Mg2PtAl3 (P63/mmc, hexagonal)
functional: r2SCAN
states at the Fermi level per eV per atom of its element (Pt 5d): 0.12
states at the Fermi level per eV per atom of its element (Al 3p): 0.28

CaYSc2 (P4mm)
functional: r2SCAN
states at the Fermi level per eV per atom of its element (Ca 3d): 0.31
states at the Fermi level per eV per atom of its element (Y 4d): 0.36
states at the Fermi level per eV per atom of its element (Sc 3d): 0.35

TiAg3Au12 (P4/mmm, tetragonal)
functional: r2SCAN
states at the Fermi level per eV per atom of its element (Ti 3d): 1.67
states at the Fermi level per eV per atom of its element (Ag 4d): 0.022
states at the Fermi level per eV per atom of its element (Au 5d): 0.12

La6Bi2Te3Se (C2/m, monoclinic)
functional: r²SCAN+rVV10
states at the Fermi level per eV per atom of its element (La 5d): 0.62
states at the Fermi level per eV per atom of its element (La 4f): 0.13
states at the Fermi level per eV per atom of its element (Bi 6s): 0.003
states at the Fermi level per eV per atom of its element (Bi 6p): 0.075
states at the Fermi level per eV per atom of its element (Te 5s): 0.003
states at the Fermi level per eV per atom of its element (Te 5p): 0.054